Computed values

Within transition-state theory on optB88-vdW//r2SCAN+rVV10, (benzene)(1,3-cyclohexadiene)ruthenium adsorbed on methylated amorphous SiO2 with 2.8 Si-CH3/nm² and 1.4 OH/nm² (model of SiOCH) (slab cell with a surface area of 1.45 nm²) (remark: not checked against measurements; one patch of a glass that a learned potential made; the slab may have a lower form) is found to have a Arrhenius activation energy of molecular desorption (250 °C) of 0.84 eV, a log10 of the rate constant of molecular desorption in s⁻¹ (150 °C) of 8.0, a log10 of the rate constant of molecular desorption in s⁻¹ (250 °C) of 10.0, a log10 of the rate constant of molecular desorption in s⁻¹ (350 °C) of 11.2 and a log10 of the rate constant of molecular desorption in s⁻¹ (450 °C) of 12.2.